rhombohedral Rb<sub>2</sub>Hf<sub>3</sub>OF<sub>12</sub> (R-3m) by r²SCAN => mean Bader atomic volume of rubidium 25.5 Å³, mean Bader atomic volume of hafnium 9.3 Å³, mean Bader atomic volume of oxygen 12.7 Å³, mean Bader atomic volume of fluorine 13.5 Å³
orthorhombic Zr<sub>2</sub>ZnN (Cmcm) by r²SCAN => mean Bader atomic volume of zirconium 14.9 Å³, mean Bader atomic volume of zinc 20.4 Å³, mean Bader atomic volume of nitrogen 12.2 Å³
orthorhombic TiW<sub>3</sub>B<sub>4</sub> (Pmm2) by r²SCAN => mean Bader atomic volume of titanium 8.4 Å³, mean Bader atomic volume of tungsten 13.3 Å³, mean Bader atomic volume of boron 8.5 Å³
orthorhombic La<sub>3</sub>SnAs (Pnma) by r2SCAN+rVV10 => mean Bader atomic volume of lanthanum 27.1 Å³, mean Bader atomic volume of tin 44.4 Å³, mean Bader atomic volume of arsenic 34.0 Å³